First-principles data

Calculations on a neutral gallium-site vacancy (V_{Ga}) (site 2 of 2) in CdGa4O7 (C2/c, monoclinic) (simulation box of 24 atoms) with GW (G₀W₀@HSE06) yield a theoretical widest DOS gap near the Fermi level EF of 3.677 eV and a theoretical HOMO-LUMO gap of 3.677 eV.

Calculations on Ir4Ni5 (I4/mmm, tetragonal) with HSE06 yield a V/N of 12.1 Å^3/atom.

With LDA, we obtain for Si substituting for As (next to 4 Al) in Al2BP2As (P3m1) (1 in 8) (remark: doubtful: it includes the strain energy of another functional's geometry) a substitutional energy of 1.60 eV.

Calculations on Ni6Mn5Fe (C2/m, monoclinic) with HSE06 yield a net magnetic moment μ of 2.16 μB per atom.

Calculations on a (100) slab of Sr8Ca (I4/mmm, tetragonal) (film thickness 12.4 Å) with PBEsol (remark: doubtful) yield a N(E) within ~0.2 eV of EF of 1.492 states/eV per atom.

With r²SCAN-L, we obtain for germanium incorporated on the selenium sublattice (Ge_{Se}) in palladium monoselenide (P4_2/m, tetragonal) (1 in every 16 substituted) a N(E) within ~0.4 eV of EF of 0.345 states/eV per atom.

Calculations on Br substituting for O (site 1 of 3) in Sr2Cu3O5 (Cmmm) (20% Br) with MS-PBEl yield a N(E) within ~0.4 eV of EF of 0.162 states/eV per atom.

With r²SCAN+SOC, we obtain for a neutral Rh vacancy in SrRh4P3 (P4/mmm) (32-atom cell, from the pure elements) (remark: doubtful: it includes the strain energy of another functional's geometry) an E_f of 2.06 eV.

Calculations on a thin film exposing the (110) face of RhCo (t_film ≈ 9 Å, surface ∥ parent {100}_cubic, outermost Co → Al) with HSE06 yield a theoretical band gap of 0.00 eV.

With optB86b-vdW, we obtain for a neutral tantalum-on-aluminum antisite (Ta_{Al}) in Ta3AlB8 (P6/mmm, hexagonal) (simulation box of 48 atoms) a N(E) within ~0.4 eV of EF of 0.269 states/eV per atom.

Calculations on a (001) slab of LaIrZn (Pnma, orthorhombic) (film thickness 12.3 Å) with r²SCAN+SOC yield a N(E) within ~0.2 eV of EF of 0.450 states/eV per atom.

Calculations on a (010) slab of PdCu5Zn6 (Cmmm, orthorhombic) (film thickness 11.4 Å) with PBEsol yield an E_vac − EF of 4.60 eV.